Simulation summary

We ran PET-OMat-S (machine-learned potential) on Sr4CdHgAs4 in Cm (+0.5% biaxial strain in the (001) plane) and found that its atomic volume is 29.7 Å^3/atom.
When Zr₄P₂Se₃S in Pm, #6 is calculated with DFT (LDA), the DOS near E_F (about ±0.4 eV) is 0.336 states/eV per atom.
We ran DFT-r2SCAN on Al₄NP₃ in P4̄m2, #115 and found that its electron effective mass is 0.28 mₑ.
We ran DFT-r2SCAN on MgZr₃Ir₂NiAl₂ in Amm2, #38 and found that its room-temperature resistivity is 51.0 uOhm cm.